According to DFT (r2SCAN), Sc2B in Cmcm, #63 has a net spin moment of 0.00 Bohr magnetons per atom.

At the DFT (r2SCAN) level, YNb3O6 in P-62m, #189 shows a net spin moment of 0.00 Bohr magnetons per atom.

At the DFT (PBEsol) level, MgSi5 in Cmcm, #63 shows a net spin moment of 0.00 Bohr magnetons per atom.

According to r²SCAN+rVV10, alpha-AgVO3 has a net spin moment of 0.00 Bohr magnetons per atom.

At the r²SCAN+U level, CsCuNi3O8 in P63/mmc shows a net spin moment of 0.00 Bohr magnetons per atom.

At the DFT (r2SCAN) level, YMo4N5 in C2/m, #12 (remark: the magnetic order is undecided) shows a net spin moment of 0.00 Bohr magnetons per atom.

According to DFT (PBEsol), monoclinic LaNbO4 has a net spin moment of 0.00 Bohr magnetons per atom.

At the DFT (r2SCAN) level, Y12MnCo4Pb in Immm shows a net spin moment of 0.00 Bohr magnetons per atom.